Calculated properties

According to r2SCAN + SOC, hole transport in ZnO (zinc(II) oxide) (remark: The undoped crystal's own electrons and holes change the coefficient by 10 μV/K or more up to 10¹⁸ per cm³ at 900 K, and the second set's often at heavier doping and lower temperature too. Those values hang on the gap, and on giving electrons and holes the same relaxation time. r2SCAN usually makes a gap too narrow. HSE06 gives these bands a gap of 2.52 eV) has a thermopower S with 1e+18 carriers/cm³ at 900 K of 780 uV/K, a thermopower S with 1e+19 carriers/cm³ at 900 K of 602 uV/K, a thermopower S with 1e+20 carriers/cm³ at 900 K of 405 uV/K and a thermopower S with 1e+21 carriers/cm³ at 900 K of 217 uV/K.